Calculated properties

ZnGeP2(101) (I-42d) with a Mo2GaC(0001) (P6_3/mmc) overlayer | r²SCAN+rVV10 with HSE06 band edges (remark: this method failed a lab check: a barrier's change between two metals on one substrate) | φBn: 1.06 eV | φBp: 0.810 eV
SrZn2As2(0001) (P-3m1) with a RuB2(100) (Pmmn) overlayer, fit 2 | r²SCAN+rVV10 with HSE06 band edges (remark: this method failed a lab check: a barrier's change between two metals on one substrate) | φBn: 0.367 eV | φBp: 0.720 eV
AlGaN2(010) (Pmc2_1) [wurtzite (10-10)] with a Hf(10-10) (P6_3/mmc) overlayer, fit 3 | r²SCAN+rVV10 with HSE06 band edges (remark: this method failed a lab check: a barrier's change between two metals on one substrate) | φBn: 1.44 eV | φBp: 2.95 eV
La(111) on CaO(001) (rock salt structure) | r²SCAN+rVV10 with HSE06 band edges | φBn: 1.14 eV
SrGeO3(10-1) (C2/c) with a W(100) (Im-3m) overlayer | r²SCAN+rVV10 with HSE06 band edges (remark: this method failed a lab check: a barrier's change between two metals on one substrate) | φBn: 0.701 eV | φBp: 4.57 eV
RuSb2(110) (Pnnm) with a PdHg(101) (P4/mmm) overlayer, fit 2 | r²SCAN+rVV10 with HSE06 band edges (remark: this method failed a lab check: a barrier's change between two metals on one substrate) | φBn: -0.0449 eV | φBp: 0.566 eV
HfS2(0001) (P-3m1) with a ZrRu(110) (Pm-3m) overlayer | r²SCAN+rVV10 with HSE06 band edges (remark: this method failed a lab check: a barrier's change between two metals on one substrate) | φBn: 0.226 eV | φBp: 1.62 eV
Ti2AlN on In2AsP(001) | r²SCAN with HSE06 band edges (remark: this method failed a lab check: a barrier's change between two contacts on one III–V crystal; this method failed a lab check: a barrier's change between two nitrides or other such compounds on Si or Ge) | φBn: -0.109 eV | φBp: 0.860 eV
P-6m2 WC(11-20) on R-3m CdCl2(0001) | r²SCAN+rVV10 with HSE06 band edges (remark: this method failed a lab check: a barrier's change between two metals on one substrate) | φBn: 0.434 eV | φBp: 4.43 eV
TaN/Ge(111) contact | r²SCAN with HSE06 band edges (remark: this method failed a lab check: a barrier's change between two nitrides or other such compounds on Si or Ge) | φBn: 0.571 eV | φBp: 0.0812 eV [experimental value: TaN on Ge: Schottky barrier for electrons 0.22 eV (n-type, sputtered nitride with 54.2% N)]
Pmmn CuTe(001) on I41/amd BaCu2O2(112) | r²SCAN+rVV10 with HSE06 band edges (remark: this method failed a lab check: a barrier's change between two metals on one substrate) | φBn: 1.55 eV | φBp: 1.04 eV
Fd-3m ScNi2(100) on I4/mmm Ba2ZrS4(001) | r²SCAN+rVV10 with HSE06 band edges (remark: this method failed a lab check: a barrier's change between two metals on one substrate) | φBn: -0.840 eV | φBp: 2.20 eV
NaLuS2(0001) (R-3m) with a Zr(0001) (P6_3/mmc) overlayer, fit 3 | r²SCAN+rVV10 with HSE06 band edges (remark: this method failed a lab check: a barrier's change between two metals on one substrate) | φBn: 2.00 eV | φBp: 1.25 eV
LaAlO3(0001) (R-3c) with an Ir(111) (Fm-3m) overlayer, fit 3 | r²SCAN+rVV10 with HSE06 band edges (remark: this method failed a lab check: a barrier's change between two metals on one substrate) | φBn: 1.70 eV | φBp: 3.54 eV
RbO(011) (Immm) with a CuSe2(010) (Pnnm) overlayer | r²SCAN+rVV10 with HSE06 band edges (remark: this method failed a lab check: a barrier's change between two metals on one substrate) | φBn: 2.67 eV | φBp: 0.831 eV
amorphous Al0.5La0.5O0.91N0.39 on 4H-SiC | r²SCAN with hybrid band edges (remark: a learned potential made the glass; this method failed a lab check: barrier for electrons) | CBO (Al0.5La0.5O0.91N0.39 relative to 4H-SiC): 0.437 eV